When BaSr2Zn in P4/mmm, No. 123 is calculated with GGA-PBEsol, the bulk modulus is 16 GPa.